First-principles data

Within r2SCAN, Mo₂AlC (space group R3̄m) is found to have a formation enthalpy of -0.12 eV/atom. Within PBEsol, W₂CrMo₃ (space group Amm2) is found to have a formation enthalpy of 0.04 eV/atom. Mg3Al2O6 (space group R3m) was studied in r2SCAN+D3(BJ)-ATM, where its formation enthalpy equals -3.02 eV/atom. TaRuRh₂ (space group P4/mmm) was studied in r2SCAN, where its formation enthalpy equals -0.50 eV/atom. Measurements on Cs2GeCl6 (Fm-3m) find a formation enthalpy of -1451 kJ/mol (single crystal, 298 K). Within PBEsol, cesium hexachlorogermanate (space group Fm3̄m) is found to have a formation enthalpy of -1.51 eV/atom. Rb2YScS4 (space group P-3m1) was studied in r2SCAN+D3(BJ), where its formation enthalpy equals -2.17 eV/atom. Within r2SCAN, Ta4CN (space group I-4m2) is found to have a formation enthalpy of -0.69 eV/atom. W₂MoGeC₄ (space group P3m1) was studied in r2SCAN-L, where its formation enthalpy equals 0.48 eV/atom. Within MACE-MPA-0 (machine-learned potential), Mg₃IrAu₂ (space group P4/mmm) is found to have a formation enthalpy of -0.51 eV/atom. Au2GeTe3 (space group Imm2) was studied in PBEsol, where its formation enthalpy equals 0.01 eV/atom. CaSiPAs (space group I2₁2₁2₁) was studied in r2SCAN, where its formation enthalpy equals -0.74 eV/atom. Within PBEsol, GdSiO (space group C2/m) is found to have a formation enthalpy of -2.22 eV/atom. Within r2SCAN+D3(BJ), Li₂LaYSe₄ (space group P2/m) (remark: doubtful: it includes the strain energy of another functional's geometry) is found to have a formation enthalpy of -1.98 eV/atom. Within HSE06, CaLa₂PtAl₃Ge₂ (space group Amm2) is found to have a formation enthalpy of -0.90 eV/atom. TaRh7 (space group Fm-3m) was studied in PBEsol, where its formation enthalpy equals -0.28 eV/atom. NbZrSnSe₆ (space group R3) was studied in PET-MAD-S 1.6 (machine-learned potential) (remark: doubtful: it includes the strain energy of another functional's geometry), where its formation enthalpy equals -0.94 eV/atom. Within PBEsol, LiMgHgP (space group F4̄3m) is found to have a formation enthalpy of -0.36 eV/atom. Within r2SCAN+rVV10, InAuSn (space group F4̄3m) is found to have a formation enthalpy of -0.20 eV/atom. Within HSE06, LuScHf₂Ge₈ (space group Cm) is found to have a formation enthalpy of -0.56 eV/atom. Within HSE06, VWSe₂Te₂ (space group P6̄m2) (remark: doubtful: it includes the strain energy of another functional's geometry) is found to have a formation enthalpy of -0.47 eV/atom. Within optB86b-vdW, MgSc₂C (space group R3̄m) is found to have a formation enthalpy of -0.42 eV/atom. In the lab, NbB2 (P6/mmm) shows a formation enthalpy of -251 kJ/mol (298 K). Within LDA, NbB2 (space group R-3m) is found to have a formation enthalpy of -0.27 eV/atom. La₂PtGe₃ (space group Imm2) was studied in PBEsol, where its formation enthalpy equals -0.96 eV/atom. tetragonal lanthanum fluoride selenide was studied in PBEsol+D3 (remark: doubtful: it includes the strain energy of another functional's geometry), where its formation enthalpy equals -3.10 eV/atom.